First-principles data

With DFT-r2SCAN, we obtain for Zn4CdS4Se [Cm, no. 8] a Cd–neighbour distance averaged over the 4 closest atoms of 2.530 Å and a Zn–neighbour distance averaged over the 4 closest atoms of 2.369 Å.
With DFT-PBEsol, we obtain for MgCd7S4Te2Se2 [Pm, no. 6] a Cd–neighbour distance averaged over the 4 closest atoms of 2.629 Å and a Mg–neighbour distance averaged over the 4 closest atoms of 2.578 Å.